Simulation summary

| Crystal | Theory | Distance to the nearest Si atom (at its lowest site) [Å] | Height above the clean surface's outermost atom (at its lowest site) [Å] | Bader charge (at its lowest site) [e] | Magnitude of its Hirshfeld spin moment (at its lowest site) [μB] |
|---|---|---|---|---|---|
| a single Ge adatom on bare CoSi2(111), ending in a Si-Co-Si trilayer | r²SCAN+rVV10 | 2.62 | 1.31 | 0.24 | 0.00 |